First-principles data

| formula | case | functional | remark | result |
|---|---|---|---|---|
| a-SiO2 with a free-OH surface coverage of 1.4 groups/nm² | etch step (*O)3Si(OH) + H2O(g) + H2O(g) → (*O)2Si(OH)2 + *OH + H2O(g) (H2O breaking the Si-O back bond, with a second H2O as the proton's relay), Si center with Si-O distances of 1.62, 1.64, 1.64 and 1.66 Å before reaction, 1.66 Å bond cleaved, 1.45 nm² simulation cell | r2SCAN+rVV10 | one patch of a glass that a learned potential made; one site of one small amorphous model; the surface is metastable, as it has a lower form | highest occupied level of the slab (after the step, with any gaseous product gone, relative to vacuum) -7.62 eV; lowest unoccupied level of the slab (after the step, with any gaseous product gone, relative to vacuum) -1.84 eV; change in the cell's outward dipole (after the step, with any gaseous product gone, from the surface before the step) 0.12 e Å |
| In-Ga-O in the amorphous phase (In:Ga at. ratio 1:1) | O atom (bonded to 2 In and 1 Ga; 2.91 Å from the defect) at an O vacancy holding one H (charge +1; as H on metal; the missing O was bonded to 1 In and 2 Ga; nearest metals Ga at 1.9 Å, Ga at 1.9 Å, In at 2.4 Å, In at 3.4 Å and Ga at 3.5 Å) | LAK on r2SCAN geometries | such values missed their lab check; a learned potential made the glass | quadrupole coupling C_Q of ¹⁷O 4.85 MHz |